Crystal, Space group, Theory, Remark, Heat of formation [eV/atom]
Mn3Fe7Pt2Pd2 intermetallic, "P4mm, tetragonal", GAM, not the ground state; doubtful: it includes the strain energy of another functional's geometry, 0.03
niobium molybdenum boride (NbMoB2), "Amm2, orthorhombic", LDA, doubtful: it includes the strain energy of another functional's geometry, -0.70
cesium lanthanum oxide (CsLaO2), "R-3m, rhombohedral", PBEsol, -, -2.63
FeIrMnGa, F-43m, PBEsol, -, -0.14